Calculated properties

| formula | symmetry | functional | remark | relative energy vs. the I4/mmm polymorph [meV/atom] |
|---|---|---|---|---|
| hcp In | P63/mmc | BEEF-vdW | doubtful: it includes the strain energy of another functional's geometry | 4.58 |
| orthorhombic NiCu3 | Pmmm, orthorhombic | HISS | doubtful: it includes the strain energy of another functional's geometry | 5.53 |
| cubic RhPtAl2 | Fm-3m, cubic | RPA@r2SCAN | - | 33.48 |
| orthorhombic RbCuS | Cmcm, orthorhombic | PBEsol | - | -22.23 |
| RuIr3 | Pm-3m | HSE12 | doubtful: it includes the strain energy of another functional's geometry | -10.59 |
| orthorhombic Pt2CuIn | Pmmm, orthorhombic | HSE06 | doubtful: it includes the strain energy of another functional's geometry | 55.63 |
| CaAl2Si2-type BaMg2As2 | P-3m1 | PBEsol | - | -29.55 |
| monoclinic Pd2Au | C2/c, monoclinic | HSE06 | doubtful: it includes the strain energy of another functional's geometry | 27.04 |
| hexagonal WNi3 | P63/mmc, hexagonal | LDA | doubtful: it includes the strain energy of another functional's geometry | 47.09 |
| cubic tricopper silicide | Pm-3m, cubic | WC | doubtful: it includes the strain energy of another functional's geometry | 3.50 |
| TaPt2 | Immm | HSE12s | doubtful: it includes the strain energy of another functional's geometry | 45.63 |